Calculated properties

GGA-PBEsol predicts that the (100) facet of ScRhAu₂ [I4̄m2] (film 8.1 angstroms in thickness) has a work function Φ of 4.26 eV.
r²SCAN gives a (101) film of Fe6Co2N (about 8 Å thick (on the ordered crystal's own axes)) a work function Φ of 4.76 eV.
rVV10 predicts that a sheet of NbMo3S8 [Cm] (1 layer) has a work function Φ of 6.01 eV.
r²SCAN+rVV10 gives the (11-20) surface of BaNi3 [R-3m] (8.1 Å film) (remark: doubtful: the cells may be in different spin or electronic states, so their differences needn't come from the stated change) a work function Φ of 3.07 eV.
LDA gives the (001) facet of Bi₅Se₈ [F4̄3m] (film 6.0 angstroms in thickness) a work function Φ of 5.14 eV.
GGA-PBEsol gives the (010) facet of Ag₂AsSe₃ [Imm2] (film 12.0 angstroms in thickness) a work function Φ of 5.23 eV.
GGA-PBEsol predicts that the (110) facet of Ir₅InGa₄ [P4/mmm] (film 6.3 angstroms in thickness) has a work function Φ of 4.98 eV.
HSE06 gives the (100) facet of ScPd₇As₂ [I4/mmm] (film 4.0 angstroms in thickness) a work function Φ of 4.38 eV.